First-principles data

r2SCAN+U run on SrV2O5 (space group Pmmn) finished: mass density = 4.19 g/cm^3, formation energy with respect to competing phases = -1 meV/atom
r2SCAN+rVV10 run on orthorhombic Li2GeTe3 (space group Cmc21) finished: formation energy from the elements = -0.6 eV per atom
DFT-r2SCAN run on inverse trirutile Cr2WO6 (space group P42/mnm) finished: net magnetization = 0.0 Bohr magnetons per atom
DFT-r2SCAN run on orthorhombic MgSiN2 finished: electronic contribution to the dielectric constant from r2SCAN = 4.07
DFT-HSE06 run on orthorhombic PrAgAsP (space group Pnma) (remark: 4f levels left out) finished: calculated bandgap energy = 0.0 eV
DFT-HSE06 run on cubic ZrGeO4 (space group F-43m) finished: calculated minimum direct band gap = 6.32 eV
DFT-HSE06 run on trigonal Ca2Bi2Se5 (space group P-3m1) finished: calculated bandgap energy = 1.8 eV
DFT-r2SCAN run on cubic Cu6InO8 (space group Fm-3m), (111)-oriented surface finished: ΔE_ads of undissociated O2 at the r²SCAN level = -0.64 eV
r2SCAN, against HSE06's band edges run on triclinic Zn6VO4(PO4)3 (space group P1), Li-for-Zn substitution finished: deepest defect level measured from the nearest band edge = 1.72 eV, acceptor CTL w.r.t. VBM = 1.72 eV, classical carrier capture barrier ΔEb = 1.00 eV, photon energy at the acceptor emission maximum = 2.22 eV
DFT-r2SCAN run on Ca16Ge16PN31 (space group C2), (110) surface (remark: may be polar) finished: γ_surf = 1.7 J/m2
HSE06, as a correction to r2SCAN+rVV10 run on rhombohedral ZnInAsTe (space group R3m), (11-20)-oriented surface, atoms: as cut finished: IP_HSE06 = 5.05 eV, EA (HSE06) = 3.91 eV
r2SCAN+U+rVV10 run on Mo7TeBr16Cl8 (space group Cm) finished: bulk modulus B0 = 14 GPa